Rb<sub>2</sub>MgPo<sub>2</sub> [Ibam] was studied in r2SCAN, where its formation energy equals -1.08 eV per atom.